Computed values

Formula, Symmetry, Case, Theory, Remark, Result, lab value
ordered Ge2.5Si0.5C, "P3m1, No. 156", "substitutional Ga impurity at the Ge site (next to 3 Ge and 1 Si), 1-in-20 replacement", PBE+D3(BJ), doubtful: it includes the strain energy of another functional's geometry, substitution energy E_sub -0.2 eV, -
SnGe4Se2Te3, "Cm, No. 8", "neutral Ge antisite on the Se site (site 2 of 2), 30-atom supercell", r²SCAN, -, mean outward displacement of first-shell atoms from the defect site -0.153 Å; largest displacement of a host atom 0.238 Å, -
SnPtS2Se2, "Pm, No. 6", "substitutional Sb impurity at the Se site (next to 2 Pt and 1 Sn), 1-in-8 replacement", r2SCAN+rVV10, doubtful: it includes the strain energy of another functional's geometry, substitution energy E_sub 1.0 eV, -
(101)-oriented ZnZr2 surface, "I4/mmm, No. 139", 6.3 Å slab, PET-OMat-S (machine-learned potential), -, E_surf 1.6 J m⁻², -
InGaAlAs3, P3m1, -, MACE-MPA-0+D3(BJ) (machine-learned potential), -, "elastic tensor component C44 23.16 GPa; Poisson's ratio from the Hill-averaged bulk and shear moduli 0.321; theoretical Vickers hardness (H_v, empirical model) 4.145 GPa; polycrystalline longitudinal elastic wave velocity v_l 4.606 km s⁻¹; aggregate shear-wave velocity V_S 2.365 km s⁻¹; θ_D from the mean sound velocity 271.1 K", -
TiO2(B), -, "(100) face, 11.7 Å slab", SCAN, -, E_vac − E_CBM 4.7 eV, "TiO2 (rutile, P42/mnm): electron affinity = 4 eV (single crystal, derived from Au barrier height, assuming effective mass 9 m0, Au Schottky barrier)"
ordered Sc0.8In0.2N, "I4/mmm, No. 139", -, r²SCAN, -, formation enthalpy -1.7 eV atom⁻¹, -
(11-20)-oriented InGaAsSb surface, "R3m, No. 160", 8.6 Å slab, PBEsol, -, E_vac − E_CBM 4.0 eV, -
SbVC2, R3m, -, PBE+D3(BJ), -, length of lattice vector a 3.274 Å; c-axis lattice parameter 20.65 Å; ρ 5.114 g/cc; mean nearest-neighbor separation 1.999 Å; mean spacing of neighbouring layers 6.882 Å, -
(111)-oriented diamond-cubic Ge surface, -, H-terminated 16.4 Å slab, PBEsol, -, E_vac − E_CBM 4.1 eV, -
(11-20)-oriented CaMgTe2 surface, "P3m1, No. 156", 7.1 Å slab, PBE, -, E_vac − E_CBM 2.4 eV, -
(100)-oriented Na2Au3 surface, "Immm, No. 71", 4.8 Å slab, PBE, -, N(E) within ~0.2 eV of E_F 0.543 states/eV per atom, -
ordered Ge1.5Si1.5N4, "P-6, No. 174", -, PBEsol, -, cell volume per atom 11 A^3/atom, -
(10-10)-oriented Ti surface, "P6/mmm, No. 191", 18.5 Å slab, PBEsol, -, N(E) within ~0.2 eV of E_F 1.161 states/eV per atom, -
Ga3BP4, P-43m, -, PBEsol, -, "theoretical Vickers hardness (H_v, empirical model) 9.776 GPa; polycrystalline longitudinal elastic wave velocity v_l 6.781 km s⁻¹; aggregate shear-wave velocity V_S 4.003 km s⁻¹; θ_D from the mean sound velocity 507.0 K", -
wurtzite GaP, P63mc, "(10-10) surface, 9.9 Å film", LDA, -, E_vac − E_VBM 5.4 eV, GaP (F-43m): ionisation energy = 6.01 eV